Cl on O's site in amorphous InGaZnO4 of low density (5.24 g/cm³) | HISS (remark: a learned potential made the glass; not checked against measurements) | width (standard deviation) of the distribution over sites of V_O filling energies (from half a molecule of Cl2, charge going from +2 to +1, EF = E_CBM): 0.39 eV
fluorine substituting for oxygen in amorphous gallium zinc oxide with Ga:Zn = 5:1 | r²SCAN (remark: a learned potential made the glass; not checked against measurements; the sites that gave a value needn't be typical) | width (standard deviation) of the distribution over sites of V_O filling energies (from half a molecule of F2, charge going from 0 to +1, EF = E_CBM): 0.57 eV | width (standard deviation) of the distribution over sites of V_O filling energies (from half a molecule of F2, charge going from +2 to +1, EF = E_CBM): 0.39 eV